Calculated properties

Formula, Symmetry, System, Functional, Remark, Result
HfZrO4, "Pc, monoclinic", "tungsten–strontium complex (WHf–SrHf), polar orthorhombic phase, Hf and Zr in alternate (001) planes, charge -2, spin 1, about C1 symmetry, nucleus: Hf with 7 O at 2.04 to 2.24 Å, 3.47 Å from the atom with the most spin", hybrid DFT (HSE06), hardly checked against measurements for such a metal; the isotropic part lacks core polarization, ¹⁷⁷Hf isotropic hyperfine parameter a_iso 7.08 MHz; dipolar ¹⁷⁷Hf hyperfine coupling constant T (A∥ = a_iso + 2T) 0.30 MHz
interstitial Cu near the interface of amorphous Al2O3 on amorphous InGaZnO4, -, "1.2 Å into the amorphous InGaZnO4 from interface 1, bonded to 4 O at charge +3, bonded to 3 O at charge +1", hybrid DFT (HSE06), one site in one model; this method missed its lab check, isotropic 63Cu hyperfine parameter at the most spin-polarized atom in charge state +2 -418.4 MHz
Si, -, "selenium–arsenic complex (SeSi–AsSi), charge 0, spin 1/2, about C3v symmetry, nucleus: Si with 3 Si at 2.33 to 2.34 Å and 1 Se at 2.41 Å, with the most spin, mean of 3 alike", hybrid DFT (HSE06), probably depends on the cell's size; the isotropic part lacks core polarization, eigenvalue of A(²⁹Si) closest to zero -16.0 MHz; ²⁹Si principal hyperfine coupling constant (intermediate in magnitude) -16.3 MHz; ²⁹Si HF tensor principal value Aii (largest in magnitude) -50.6 MHz
gas-phase protonolysis Al(CH3CH(CH3)O)(CH3)2 + PH3 → Al(CH3CH(CH3)O)(CH3)(PH2) + CH4, -, -, ωB97M-V//ωB97X-D3(BJ), -, "ΔrH(298 K) -44.2 kJ/mol; ΔrG(100 °C, 1 bar) -36.3 kJ/mol; ΔrG(200 °C, 1 bar) -34.4 kJ/mol; ΔrG(300 °C, 1 bar) -32.4 kJ/mol; ΔrG(400 °C, 1 bar) -30.4 kJ/mol"
GaAs, "F-43m, cubic", "Be interstitial at the Ga-core 90° Shockley partial dislocation, Burgers vector 1/6⟨112⟩, line along ⟨110⟩, glide plane (111), core structure: glide set, with the double-period reconstruction, one defect per 16.0 Å of line", DFT (r2SCAN), "this method missed its lab check in Si; includes the potential of a charged line, which depends on the cell", "defect–dislocation interaction energy at defect charge q = +2, with attraction counted as positive 1.44 eV"
"thermal ALD of Ir on Ir(111) using sequential pulses of CpIr(cod), O2 and NH3", -, "doses: 10 Pa for 2 s then 100 Pa for 10 s then 100 Pa for 10 s, with 5 s purges, cod: 1,5-cyclooctadiene", a mean-field microkinetic model on optB88-vdW//rev-vdW-DF2 (worse than guessing on published processes), "this model missed its lab check; the model has no sink for the precursor's carbon, so any that stays limits growth; no sign that the precursor is stable; near this end, the outcome rests on a by-product's vapour pressure, which is very unsure; near this end, etching may be this functional's error", high-temperature end of the ALD window for a scan from 50 to 400 °C 375 °C
isolated Mo adatom at a close-packed step edge of Ta(110), -, -, transition-state theory on r2SCAN+rVV10 with PBEsol's prefactor, this method missed its lab check on barriers; the slab's magnetism may be an artefact, periphery-diffusion hopping rate per path along the foot of the step at 25 °C 2900 s⁻¹; periphery-diffusion hopping rate per path along the foot of the step at 100 °C 180000 s⁻¹; periphery-diffusion hopping rate per path along the foot of the step at 250 °C 1.9e+07 s⁻¹; periphery-diffusion hopping rate per path along the foot of the step at 400 °C 2.5e+08 s⁻¹
F-precovered Mo(110) (10.7 F per nm²) with adsorbed CH2, -, slab cell with a surface area of 1.12 nm², rev-vdW-DF2, "the layer rearranges into a higher form than its reference, and a lower one may exist; the layer has a lower arrangement that the search missed", "net adsorbate charge (Bader partitioning of the electron density) -0.69 e; work function change upon adsorption, ΔΦ -0.09 eV; highest harmonic wavenumber of the adsorbate 2948 cm-1"
HfO2, Pca21, "Mg on Hf's site next to Ta on Hf's site, charge -2, spin 1/2, about C1 symmetry, nucleus: Hf with 7 O at 2.04 to 2.23 Å, 3.45 Å from the atom with the most spin", hybrid DFT (HSE06), the electron may be partly the host's own, N↑ − N↓ in the atom's Voronoi cell 0.006 electrons; integrated s spin density inside the atomic PAW sphere 0.001 electrons; atomic d spin population ρd (PAW sphere) 0.005 electrons
reaction Ni(CH2CHCH2)(Cp)* → Ni(Cp)* + CH2CHCH2* on Al/Ni-terminated NiAl(110) precovered with 2.1 CH3CH(CH2)CH3 per nm², -, slab cell with a surface area of 0.94 nm², harmonic transition-state theory on r2SCAN+rVV10//rev-vdW-DF2, "the same calculation in rev-vdW-DF2 missed its lab check on clean surfaces' barriers; the path may rise further; only an estimate, as no saddle converged; may be too fast, as any rise to the separated fragments isn't counted", "200 °C forward rate constant, log10(k/s⁻¹) 5.2; 300 °C forward rate constant, log10(k/s⁻¹) 6.4; 400 °C forward rate constant, log10(k/s⁻¹) 7.2; log10 of the unblocked reaction probability per gas-surface encounter at 300 °C (no blocking by the layer) -3.7"
bare β-Si3N4(0001), -, "C atom (in C8H12Pt; bonded to H, 2 C and Pt) of reacted Pt(MeCp)Me3 (split into C9H15Pt (on N and Si) and H (on N)), coverage 0.67 per nm²", HSE06 ΔSCF on r2SCAN+rVV10 geometries, "its lab check passed, but had no case like this; the surface is metastable, as it has a lower form; other products may be lower; less sure, as electrons probably drifted into a level that the hole pulls down", "C 1s core-level binding energy (CLBE, from the surface's pre-adsorption vacuum level, aligned to one measured peak) 291.45 eV"
Si0.5Ge0.5(100)(2×1) with two H per dimer (one on each atom), -, "etch step (*Ge)2(*SiH)Ge• + NF3(g) → (*Ge)2(*SiH)GeF + NF2(g) (the dangling bond taking F from NF3), A_cell = 1.22 nm²", r2SCAN+rVV10, this method missed its lab check on barriers; one random arrangement of the alloy; semilocal DFT tends to lower or remove radicals' barriers, "activation energy Ea with respect to the adsorbed reactant state 0.16 eV; transition-state energy relative to the separated reactants -0.01 eV; ΔE‡_rev (adsorbed products → TS) 2.49 eV; overall activation energy (maximum energy rise from any state to any later state, desorption included) 0.21 eV"
hydroxylated (-111) surface of monoclinic ZrO2 with 4.5 bridging OH groups per nm², -, "surface Zr atom (bonded to 6 O, and to As of the adsorbate; 1.6 Å below the adsorbate-free surface's top heavy atom) beside intact adsorbed AsH3, areal coverage of 0.75 per square nanometer", r2SCAN on r2SCAN+rVV10 geometries, -, "Q_Bader of Zr (ground state) 2.61 e; net Bader charge of the core-ionized zirconium atom, core-hole charge included 2.65 e"
NbB2, "P6/mmm, hexagonal", "magnesium diffusion via vacancies, Nb-site substitutional–vacancy pair, vacancy also on the Nb site", DFT (r2SCAN), -, Bader charge of Mg in the lowest-energy configuration 1.69 e; μ(Mg) in the lowest-energy state 0 μ_B; ground-state relaxation volume -5.1 Å^3; d_min(Mg-B) in the lowest-energy configuration 2.43 Å; d_min(Mg-Nb) in the lowest-energy configuration 3.10 Å
a single Mn adatom on Cu(110) under 1.5% of biaxial compression, -, -, transition-state theory on RPBE with r2SCAN+rVV10's prefactor, "not checked against measurements; the prefactor is assumed, and may be tenfold off; only a scale, as the barrier is under 3 kT", single-path rate of place exchange between adatom and surface atom at 400 °C 1.4e+11 s⁻¹
O-precovered Ru(10-15) (8.9 O per nm²) with adsorbed SiH3, -, slab cell with a surface area of 1.35 nm², rev-vdW-DF2, "this method missed its lab check on clean surfaces; the layer rearranges into a higher form than its reference, and a lower one may exist; the search may have missed a lower arrangement of the layer", ΔEf [SiH4(g)/H2(g) reference] -1.87 eV